FrK2AgAu2Sb2 (C2/m) | DFT (r2SCAN) | average nearest-neighbor distance at the 3-coordinate Sb site 2.686 angstrom
LiSbO2 (P21/m) | HSE06+D3 | average nearest-neighbor distance at the 3-coordinate Sb site 2.042 angstrom